Sr2Pt3AuGa4 in C222, Si substituting for Ga (site 2 of 3), 1 in 12 | PET-OMat-S (machine-learned potential) | substitution energy 0.02 eV
AgCuHgSiSe4 in I-4, Zn_Hg defect, 1 in every 4 substituted | r2SCAN+D3(BJ) (remark: doubtful: it includes the strain energy of another functional's geometry) | substitution energy -0.79 eV